Formula	Symmetry	Case	Theory	Remark	Result
413 MAX phase AlTi$_4$N$_3$(10$\bar{1}$0) surface	-	top layer half a layer of Ti$_4$N$_2$, then AlTi$_2$N$_2$	r2SCAN	-	tensile surface stress averaged over directions 1.1 N/m
ZrVAl(001) surface	Imma	top layer 2 V, then Zr	r2SCAN	-	work function 3.9 eV
LiSrSb	Pnma	(100) surface, ending in half a plane of Sr over Li, Sb, Sb, Li, 2 Sr and Li	r2SCAN+rVV10	The ionisation energy lies outside the usual range, so it may be wrong	surface energy 0.8 J/m2
La$_4$O$_4$Se$_3$(010) surface	Amm2	top layer Se (out of La$_4$O$_4$Se$_3$), then La$_4$O$_4$Se (out of La$_4$O$_4$Se$_3$) and La$_4$O$_4$Se$_3$ and, on the other side, top layer 2 Se (out of La$_4$O$_4$Se$_3$), then La$_4$O$_4$Se$_2$ (out of La$_4$O$_4$Se$_3$) and La$_4$O$_4$Se$_3$	r2SCAN	-	mean surface energy 0.98 J/m²; filled surface states above valence top 0.30 eV; mean tensile surface stress averaged over directions 0.7 N/m
BaRhRuO$_6$(0001) surface	P312	top layer half a layer of Ba, then 3 O	r2SCAN	-	surface energy 0.8 J/m2
Ag2SnTeSe2	Cmc21	V on Sn's site	HSE06	-	transition level above valence band (0/-1) 0.35 eV; transition level below conduction band (0/-1) 0.39 eV
BeSiAsP	Cc	Nb on Si's site	r2SCAN with HSE06 band edges	-	zero phonon line (electron capture at charge +1) 1.25 eV; relaxation energy (electron capture at charge +1) 0.10 eV; emission peak if radiative (electron capture at charge +1) 1.16 eV; emission width at 300 K (electron capture at charge +1) 0.17 eV
Ga$_7$BN$_8$(021) surface	Cm	top layer N, then Ga$_4$N$_3$, from the bulk band edges	r2SCAN	-	electron affinity 2.6 eV